Simulation summary

Crystal; Space group; Functional; Reflectance (450 nm) [%]; Reflectance (550 nm) [%]; Reflectance (633 nm) [%]; Reflectance (650 nm) [%]
Ag2Nb3TeSe6; Amm2; r2SCAN; 39; 38; 38; 39
Pd9Ag2Sn; P4/mmm; r2SCAN; 58; 61; 67; 67